Calculated properties

LaPb (space group Pmmm); r²SCAN; volume 32 Å³ per atom